Calculated properties

When the neutral Vac_Rh defect in Cu₂RhSc in P4/mmm (32-atom cell) is calculated with optB88-vdW, the DOS near EF (about ±0.4 eV) is 0.374 states/eV per atom.
We ran GGA-PBEsol on B1 scandium monophosphide and found that its isotropic shear modulus μ (Hill approximation) is 65.53 GPa, its polycrystalline Young's modulus (Hill) is 162.4 GPa, its second-order elastic constant C11 is 238.1 GPa, its second-order elastic constant C12 is 36.69 GPa, its second-order elastic constant C44 is 48.83 GPa and its νH is 0.239.